Formula, Space group, Functional, Remark, Formation energy [eV atom⁻¹]
Au2Cu3, Immm, PBEsol, -, -0.01
NaPdTl2F6, I4/mmm, HSE06, doubtful: it includes the strain energy of another functional's geometry, -1.82
AuCuIn, I4mm, PBEsol, -, -0.07
AgHg2InS4, Cm, PET-MAD-S 1.6+D3(BJ) (machine-learned potential), -, -0.42
Cu2AgTaSSe3, Cm, PET-OMat-S+D3(BJ) (machine-learned potential), -, -0.43
Pd2Ag5, C2/c, HSE06, doubtful: it includes the strain energy of another functional's geometry, -0.10
Sr3Mg3In8, Immm, PET-OMat-S (machine-learned potential), -, -0.35
Zr4PdPt3Ge4, Pm, WC, doubtful: it includes the strain energy of another functional's geometry, -1.02